Calculated properties

r²SCAN predicts that a free-standing 1.24 nm diameter [111] nanowire of Ta (No. 229) (19 atoms per repeat) has a share of the bulk's bonds lost in the ideal cut (bonds of up to 3.44 Å) of 23 % and a share of undercoordinated atoms in the ideal cut of 63 %. r²SCAN predicts that a free-standing 1.46 nm diameter [110] nanowire of Al1 Ni1 (No. 221) (58 atoms per repeat, as Al29Ni29) has a share of the bulk's bonds lost in the ideal cut (bonds of up to 2.97 Å) of 18 % and a share of undercoordinated atoms in the ideal cut of 55 %. r²SCAN predicts that a free-standing 0.43 nm diameter [110] nanowire of NbAs (I41md) (4 atoms per repeat, as Nb2As2) has a share of the bulk's bonds lost in the ideal cut (bonds of up to 3.16 Å) of 50 % and a share of undercoordinated atoms in the ideal cut of 100 %. r²SCAN predicts that a free-standing 1.19 nm diameter [10-10] nanowire of C1 W1 (No. 187) (54 atoms per repeat, as W27C27) has a share of the bulk's bonds lost in the ideal cut (bonds of up to 2.64 Å) of 19 % and a share of undercoordinated atoms in the ideal cut of 52 %.